DFT results

compound; space group; system; functional; remark; result
Ba2Pd3AgIn4; No. 21; Cd_In (site 2 of 3), 1 in 12; r2SCAN meta-GGA; -; near-Fermi-level density of states (DOS, window half-width ≈ 0.4 eV) 0.543 states/eV per atom
Ir3RhIn4; I4/mmm; neutral Ir-on-In antisite, 32-atom cell; r2SCAN meta-GGA; -; near-Fermi-level density of states (DOS, window half-width ≈ 0.4 eV) 0.535 states/eV per atom
La3YSi4; No. 38; -; HISS+SOC; -; "near-Fermi-level density of states (DOS, window half-width ≈ 0.4 eV) 0.544 states/eV per atom; excess enthalpy over a mechanical mixture of Cmcm LaSi and Cmcm YSi 4.558 meV atom⁻¹"
HfTaAg; No. 129; Mo_Ta, 1 in 8; TM; -; near-Fermi-level density of states (DOS, window half-width ≈ 0.4 eV) 0.795 states/eV per atom
Sr2Au2Ge3; P21/m; Zn substituting for Ge (9-fold site), 1 in 12; r2SCAN+SOC; -; near-Fermi-level density of states (DOS, window half-width ≈ 0.4 eV) 0.323 states/eV per atom
YGe; Pnma; Sb substituting for Ge, 1 in 16; r2SCAN meta-GGA; -; near-Fermi-level density of states (DOS, window half-width ≈ 0.4 eV) 0.438 states/eV per atom
NbW3S3Se5; Cm; neutral W vacancy (site 1 of 3), 24-atom cell; r2SCAN+D3(BJ); doubtful: the cell, or its vacuum, may be too small for this result; near-Fermi-level density of states (DOS, window half-width ≈ 0.4 eV) 0.374 states/eV per atom
AgMnSnSe4; Imma; -; r2SCAN meta-GGA; -; "near-Fermi-level density of states (DOS, window half-width ≈ 0.4 eV) 0.307 states/eV per atom; spin polarization near the Fermi level 28.67 %; maximum atom-resolved spin moment 3.595 Bohr magnetons"
IrRhNi2; No. 119; Pt_Ir, 1 in 9; r2SCAN+rVV10; -; near-Fermi-level density of states (DOS, window half-width ≈ 0.4 eV) 1.293 states/eV per atom
Ca3Au8Sn3; No. 2; neutral V_Au (10-fold site), 28-atom cell; HSE06 hybrid DFT; -; near-Fermi-level density of states (DOS, window half-width ≈ 0.4 eV) 0.324 states/eV per atom
CaRhAl5; No. 123; Na_Ca, 1 in 4; GGA-PBEsol; doubtful; near-Fermi-level density of states (DOS, window half-width ≈ 0.4 eV) 0.370 states/eV per atom
paramelaconite (Cu4O3); -; As_O (site 2 of 2), 16.7% As; BLYP; -; "near-Fermi-level density of states (DOS, window half-width ≈ 0.4 eV) 0.411 states/eV per atom; net spin magnetisation per cell 0.000 Bohr magnetons; maximum atom-resolved spin moment 0.000 Bohr magnetons"
Rh3Cu3S8; R-3m; -; mBEEF; -; near-Fermi-level density of states (DOS, window half-width ≈ 0.4 eV) 0.614 states/eV per atom
Mg9InSn2; No. 123; -; HSE06 hybrid DFT; -; near-Fermi-level density of states (DOS, window half-width ≈ 0.4 eV) 0.335 states/eV per atom
Mg6ZnGa; No. 38; Cd_Ga, 1 in 8; r2SCAN meta-GGA; -; near-Fermi-level density of states (DOS, window half-width ≈ 0.4 eV) 0.343 states/eV per atom
Cr3B2; P4/mbm; neutral H interstitial, 30-atom cell; r2SCAN+rVV10; -; near-Fermi-level density of states (DOS, window half-width ≈ 0.4 eV) 0.715 states/eV per atom
ScMn6GaGe5; No. 187; -; HSE06 hybrid DFT; -; "near-Fermi-level density of states (DOS, window half-width ≈ 0.4 eV) 0.363 states/eV per atom; spin polarization near the Fermi level -36.98 %; maximum atom-resolved spin moment 3.691 Bohr magnetons"
Hf4Ni3P8; No. 115; Te_P (site 3 of 4), 12.5% Te; r2SCAN-L; -; near-Fermi-level density of states (DOS, window half-width ≈ 0.4 eV) 0.420 states/eV per atom
CaMgCu; P31m; neutral Cu vacancy (next to 6 Ca and 3 Mg), 27-atom cell; r2SCAN meta-GGA; -; near-Fermi-level density of states (DOS, window half-width ≈ 0.4 eV) 0.593 states/eV per atom
CuIn4AlO8; F-43m; neutral H interstitial, 28-atom cell; GGA-PBEsol; -; "near-Fermi-level density of states (DOS, window half-width ≈ 0.4 eV) 0.217 states/eV per atom; net spin magnetisation per cell 0.000 Bohr magnetons; maximum atom-resolved spin moment 0.000 Bohr magnetons"
HfFeB4; No. 65; -; rev-vdW-DF2; -; near-Fermi-level density of states (DOS, window half-width ≈ 0.4 eV) 0.339 states/eV per atom
Sc2CrC2; No. 12; substitutional vanadium impurity at the Cr site, 1 in 6; r2SCAN meta-GGA; -; near-Fermi-level density of states (DOS, window half-width ≈ 0.4 eV) 0.562 states/eV per atom
MgY3Ir2RhZn2; No. 38; neutral V_Mg, 36-atom cell; GGA-PBEsol; -; near-Fermi-level density of states (DOS, window half-width ≈ 0.4 eV) 0.459 states/eV per atom
potassium nitride; No. 193; S_N, 1 in 6; vdW-DF-C09; -; near-Fermi-level density of states (DOS, window half-width ≈ 0.4 eV) 0.699 states/eV per atom
PtSSe; P3m1; neutral Se-on-Pt antisite (next to 6 S), 36-atom cell; rev-vdW-DF2; -; near-Fermi-level density of states (DOS, window half-width ≈ 0.4 eV) 0.248 states/eV per atom
In5AlN5As; P1; -; SG4; -; near-Fermi-level density of states (DOS, window half-width ≈ 0.4 eV) 0.071 states/eV per atom
MnTe2; P-3m1; Ga substituting for Mn, 1 in 9; rVV10; -; "near-Fermi-level density of states (DOS, window half-width ≈ 0.4 eV) 0.607 states/eV per atom; spin polarization near the Fermi level 2.75 %; net spin magnetisation per cell 23.21 Bohr magnetons; maximum atom-resolved spin moment 3.248 Bohr magnetons"
NiAuAgIn2; No. 156; -; DFT-LDA; -; near-Fermi-level density of states (DOS, window half-width ≈ 0.4 eV) 0.496 states/eV per atom
HfWSi; No. 62; Al_Si, 1 in 8; GGA-PBEsol; -; near-Fermi-level density of states (DOS, window half-width ≈ 0.4 eV) 0.361 states/eV per atom
ordered Sr0.5Ca0.5Si2; No. 119; Zr_Ca, 1 in 5; HSE06 hybrid DFT; -; near-Fermi-level density of states (DOS, window half-width ≈ 0.4 eV) 0.243 states/eV per atom
ordered NbSnS3.5Se0.5; No. 156; Ga_Nb (next to 3 S and 3 Se), 1 in 6; DFT-LDA; -; near-Fermi-level density of states (DOS, window half-width ≈ 0.4 eV) 0.282 states/eV per atom
Co2AlSi2; No. 164; Sb_Si, 1 in 18; GGA-PBEsol; -; near-Fermi-level density of states (DOS, window half-width ≈ 0.4 eV) 0.315 states/eV per atom